Computed values

Crystal, Symmetry, Case, Functional, Result
LiNbCl₆, "R3̄, rhombohedral", "temperature: 300, bands: hse06, carriers: holes, doping: 19", "AMSET (r²SCAN's bands fitted to HSE06's, with spin-orbit coupling)", "relative contribution of polar optical phonons to hole scattering in the pure crystal at 300 K 95 %; polar optical phonon scattering rate of holes in the pure crystal at 300 K 200.6 per ps; p-type Seebeck coefficient S (10¹⁹ cm⁻³, 300 K, AMSET) 393 uV/K"
CuGaI₄, "I4̄, tetragonal", "temperature: 300, bands: hse06, carriers: holes, doping: 19", "AMSET (r²SCAN's bands fitted to HSE06's, with spin-orbit coupling)", "relative contribution of polar optical phonons to hole scattering in the pure crystal at 300 K 94 %; polar optical phonon scattering rate of holes in the pure crystal at 300 K 100.7 per ps; electrical conductivity σ computed with AMSET for 10¹⁹ cm⁻³ hole doping at 300 K 37 S/cm; p-type Seebeck coefficient S (10¹⁹ cm⁻³, 300 K, AMSET) 356 uV/K"
InTiTaO₆, "P2₁/c, monoclinic", -, "AMSET (r²SCAN's bands fitted to HSE06's, with spin-orbit coupling)", relative contribution of polar optical phonons to hole scattering in the pure crystal at 300 K 87 %